Computed values

Compound, Space group, System, Method, Result
Ge2SiN4, R3m, "Ga-for-Si substitution (Ga_Si) (4-fold site), substitution level 1/4", r2SCAN, lattice constant a 5.736 Å; lattice constant c 14.11 Å; mean distance from the doped site to its 4 nearest neighbours 1.930 Å; change in volume per atom 2.255 %
UScS3, Cmcm, "As-for-S substitution (As_S) (site 1 of 2), 16.7% As-doped", PBEsol, lattice constant a 3.685 Å; lattice constant b 12.10 Å; lattice constant c 8.946 Å; mean distance from the doped site to its 4 nearest neighbours 2.747 Å; change in volume per atom 1.623 %